Computed values

According to MS-PBEl, TaMoIrPt in Pmmm has an energy of formation of -0.57 eV per atom.
At the PET-OMat-S (machine-learned potential) level, CoPbF6 in R-3 shows a shear modulus (Hill average) of 18.64 GPa, a Young's modulus (Hill average) of 41.27 GPa, an elastic constant C11 of 36.80 GPa, an elastic constant C12 of -7.76 GPa, an elastic constant C13 of 18.59 GPa and an elastic constant C33 of 56.47 GPa.
At the r2SCAN+SOC level, C<sub>3</sub>HfN<sub>3</sub>V<sub>5</sub> in P3m1 shows a calculated band gap of 0.00 eV.
According to AM05, silicon(IV) oxide (SiO<sub>2</sub>) in P6<sub>3</sub>22 (+2.4% [0001] uniaxial strain, lateral dimensions fixed) has a lowest optical phonon at the zone centre (negative if imaginary) of 25.28 cm⁻¹.
At the r2SCAN level, ordered K<sub>1.5</sub>Rb<sub>0.5</sub>Se<sub>0.5</sub>Te<sub>0.5</sub> in R3m shows a mean electronic relative permittivity of 3.171, a long-wavelength refractive index (mean over directions) of 1.781 and a birefringence (extraordinary less ordinary index) of -0.001.
At the PBEsol level, LaRhBiO6 in P312 shows an elastic constant C13 of 97.45 GPa, an elastic constant C33 of 139.5 GPa, an elastic constant C44 of 55.81 GPa, a largest spin moment on one atom of 0.504 μB, a Poisson's ratio (Hill average) of 0.338 and a longitudinal speed of sound in a polycrystal of 5.222 km/s.
At the PBEsol+D3 level, magnesium germanium nitride (MgGeN<sub>2</sub>) in R-3m shows a bulk modulus of 191 GPa.
According to r2SCAN, antifluorite disodium telluride has a calculated band gap of 2.69 eV.
According to PET-OMAD-S (machine-learned potential), YCuZn in Cmcm has an energy of formation of -0.32 eV per atom.
According to r2SCAN, La2HfZrO7 in Cm (at 10 GPa) (remark: without LO-TO splitting) has a top optical phonon of 686 cm⁻¹.
At the PBEsol level, CaOSeZn in P6<sub>3</sub>mc shows an elastic constant C13 of 42.72 GPa, an elastic constant C33 of 92.64 GPa, an elastic constant C44 of 28.94 GPa, a Poisson's ratio (Hill average) of 0.298, a longitudinal speed of sound in a polycrystal of 4.916 km/s and a transverse speed of sound in a polycrystal of 2.637 km/s.
According to PBEsol, ordered Hg<sub>0.5</sub>Zn<sub>0.5</sub>Se<sub>0.75</sub>Te<sub>0.25</sub> in C2 has a volume of 26.7 Å³ per atom.
According to r2SCAN, NNi<sub>2</sub>PtZn in P4/mmm has a calculated band gap of 0.00 eV.
According to PBEsol, Al<sub>2</sub>Cu<sub>3</sub>O<sub>6</sub>Y in C2/m has a volume of 11.5 Å³ per atom.
At the PBEsol level, As<sub>5</sub>BGa<sub>4</sub> in R3m (+1% [11-20] uniaxial strain, lateral dimensions fixed) shows a calculated band gap of 0.00 eV.
At the MACE-MPA-0+D3(BJ) (machine-learned potential) level, barium aluminum sulfide (BaAl<sub>2</sub>S<sub>4</sub>) in I422 (remark: without LO-TO splitting) shows a top optical phonon of 502 cm⁻¹.